With r²SCAN, we obtain for monoclinic ordered Sn0.75Ge0.25Te (#13) (uniaxial strain ∥ [001]: +1.5%) a photon energy at which the absorption coefficient reaches 10 μm⁻¹ of 0.804 eV, a reflectivity at 589 nm of 70.55 %, a refractive index at 589 nm of 3.401, an Im(ñ) at 589 nm of 5.180, a refractive index at 193 nm of 1.377 and an Im(ñ) at 193 nm of 1.685.